Computed values

- intermetallic Mg2NiCu3 (R-3m): LDA E_form -0.17 eV/atom
- ordered In0.8Al0.2P0.2Sb0.8 (R3m): PBEsol E_form -0.08 eV/atom
- Rb2Sc2F4Br3Cl (I4mm): HSE06 E_form -2.99 eV/atom
- intermetallic Nb2In (I4/mmm): RPA@r²SCAN E_form -0.04 eV/atom
- ordered Ba0.5Ca0.5RhGe (P4mm): PET-OMat-S (machine-learned potential) E_form -0.70 eV/atom
- CsLiAgCl2I (P2_1): r2SCAN E_form -1.53 eV/atom
- intermetallic Zr8Co2FeNi (P422): PBEsol E_form -0.27 eV/atom
- LiNbO3-type ZnPbO3: TM (remark: doubtful: the cell isn't fully relaxed) E_form -1.17 eV/atom